First-principles data

V2Se3 in Cm, (010) surface, 5.2 Å film; PBEsol+DMFT; max. long-lived d moment (PM state) 1.879 Bohr magnetons; largest instantaneous d-electron local moment 2.434 Bohr magnetons
ordered Mg$_{0.2}$Cd$_{0.8}$O in I4/mmm, tetragonal, (1 1 0) surface plane, 6.9 Å film; HISS (remark: doubtful: this k-mesh is coarse for a metal); electron affinity 3.56 eV
IrAl3 in Pnma, In substituting for Al (site 1 of 2), 1 in 24; HSE06; density of states within about 0.4 eV of the Fermi energy 0.200 states/eV per atom
ZnNbSc$_2$ in P4/mmm, tetragonal, neutral antisite Sc on the Nb sublattice (Sc$_{\mathrm{Nb}}$), 32-atom cell, from the pure elements; r2SCAN+SOC (remark: doubtful: it includes the strain energy of another functional's geometry); defect formation energy -0.25 eV
ordered RhGe$_{0.75}$Si$_{0.25}$ in Pm, monoclinic, Al replacing Ge (Al$_{\mathrm{Ge}}$) (site 3 of 3), 1 in 12; r2SCAN+SOC; density of states within about 0.4 eV of the Fermi energy 0.406 states/eV per atom
Ni$_5$Ir in P-62m, hexagonal, (10-10) surface plane, 7.5 Å film; HSE03; net magnetization 0.91 Bohr magnetons per atom
Sr2CuO2ClBr in I4mm, (100) surface, 3.9 Å film; PBEsol+DMFT; max. long-lived d moment (PM state) 0.863 Bohr magnetons; largest instantaneous d-electron local moment 0.943 Bohr magnetons
NiI3 in R-3; LDA; spin polarization P close to the Fermi level 64.99 %; largest atomic spin magnetic moment 0.568 Bohr magnetons
Ba3SrSn2O8 in Cm; PBEsol; formation energy -2.49 eV atom⁻¹
FeMn$_3$Hf$_2$ in P6$_3$/mmc, hexagonal; PBEsol+DMFT; max. long-lived d moment (PM state) 1.856 Bohr magnetons; largest instantaneous d-electron local moment 2.711 Bohr magnetons; m*/m$_{band}$ 3.202
ZnCuPt$_2$ in P4/mmm, tetragonal, Pd replacing Cu (Pd$_{\mathrm{Cu}}$), 1 in 8; PBEsol; density of states within about 0.4 eV of the Fermi energy 0.605 states/eV per atom
TaW3S7Se in Pm, neutral Cu interstitial, 24-atom cell; r2SCAN; density of states within about 0.4 eV of the Fermi energy 0.127 states/eV per atom